AgCr2Se4(0001) slab (R-3m) by r2SCAN meta-GGA -> work function 4.74 eV
Os4AlSi3 (Im-3m) by r2SCAN meta-GGA -> volume 12.8 Å³/atom
BaSnSeS(010) slab (P21/c) by r2SCAN+rVV10 -> ionization energy 4.21 eV
LiAlSi2As4 (Pc), Na incorporated on the Li sublattice by the study of a defect (r2SCAN, against HSE06's band edges) -> defect's formation energy in mid-gap, under the growth that favours it 0.99 eV
Zr3Pt2CuIn2Sb(10-1) slab (Cm) by r2SCAN meta-GGA (remark: may be polar) -> surface energy 1.75 J/m2
Ca7AgCu6O12Cl4 (P1) by r2SCAN+rVV10 -> bulk modulus 86 GPa
AlWO4 (P-421m) by r2SCAN+U -> calculated band gap 1.70 eV
Hf6Ga3Ge6SiTe2 (Imm2) by r2SCAN+rVV10 -> volume 18.6 Å³/atom
Li6Cu4Zn4BeSi5S20(312) slab (I-4) by r2SCAN meta-GGA (remark: may be polar) -> surface energy 0.72 J/m2
Sc3Hf5N8 (R-3m) by r2SCAN meta-GGA -> density 10.31 g/cm³, energy above competing phases 1 meV/atom, cohesive energy 7.24 eV/atom, states at Fermi level 0.23 per eV per atom
Na2HgSiO4 (Pc) by r2SCAN meta-GGA -> density 5.02 g/cm³, energy above competing phases 42 meV/atom, cohesive energy 4.31 eV/atom
RbAlP2 (P212121) by r2SCAN meta-GGA -> net magnetic moment 0.00 μB/atom
Co3Ir (Amm2) by r2SCAN meta-GGA -> shear modulus 90 GPa, Young's modulus 241 GPa
Pd3Ga2Sn4(10-11) slab (P-3m1) by r2SCAN meta-GGA -> work function 4.37 eV
CuHgZnAlTe4 (I-4), interstitial H by r2SCAN+rVV10, against HSE06's band edges -> defect's donor level, below the conduction-band bottom 0.89 eV, defect's acceptor level, above the valence-band top 0.63 eV, defect's deepest level, from the nearer band edge 0.63 eV, formation energy of interstitial H⁺ at the valence-band top 1.30 eV
BaSc31S32 (P4mm) by r2SCAN meta-GGA -> bulk modulus 100 GPa
B3As2P (Imm2), interstitial H by the study of a defect (r2SCAN, against HSE06's band edges) -> defect's formation energy in mid-gap, under the growth that favours it 3.27 eV
Zn3Ga24N27H2 (R3m) by r2SCAN meta-GGA -> net magnetic moment 0.00 μB/atom
L12 Pt3Cu (Pm-3m) by r2SCAN meta-GGA -> shear modulus 77 GPa, Young's modulus 209 GPa
ordered Hf0.5Zr0.5AlCN (R-3m) by r2SCAN meta-GGA -> bulk modulus 213 GPa
Mn4H17P9O23 (P1) by r2SCAN+U+rVV10 -> shear modulus 7 GPa, Young's modulus 18 GPa
RbCu2Al3O6 (R-3m) by r2SCAN meta-GGA -> density 5.05 g/cm³, energy above competing phases 133 meV/atom, cohesive energy 5.35 eV/atom
Mn2Si (C2/m) by r2SCAN meta-GGA -> net magnetic moment 1.61 μB/atom
Ir3Sn7(211) slab (Im-3m) by r2SCAN meta-GGA -> surface energy 0.74 J/m2